{"formula": "Sr2Rh4GeAs3", "sg": "P-4m2", "xc": "r2SCAN", "perceptual lightness L*": 76, "a* value": 0.00, "CIELAB b*": 8, "colour coordinate C* (CIELAB)": 8}
{"formula": "LaIrSn2", "sg": "Immm", "xc": "r2SCAN", "perceptual lightness L*": 72, "a* value": -1, "CIELAB b*": 1, "colour coordinate C* (CIELAB)": 1}
{"formula": "Ca2AuAl3", "sg": "P63/mmc", "xc": "r2SCAN", "perceptual lightness L*": 80, "a* value": -2, "CIELAB b*": 0.00, "colour coordinate C* (CIELAB)": 2}
{"formula": "L12 NiPd3", "xc": "r2SCAN", "perceptual lightness L*": 87, "a* value": 1, "CIELAB b*": 6, "colour coordinate C* (CIELAB)": 6}